DFT results

The reaction O-H* + MoF6 → O-MoF5* + HF at a full inhibitor layer of bis(dimethylamino)dimethylsilane (bound by SiMe2(NMe2)2 + H* → SiC4H12N* + C2H7N; 1.8 per nm²) on amorphous Al2O3 with 7.2 OH/nm² (simulation cell cross-section 1.11 nm²) was studied in optB88-vdW//r2SCAN+rVV10 (remark: not checked against measurements; one patch of a glass that a learned potential made; the slab has a lower form), where its ΔE_r for forming the adsorbed products from the non-interacting reactants equals -1.90 eV and its reaction energy from the separated reactants to the separated products equals -1.16 eV.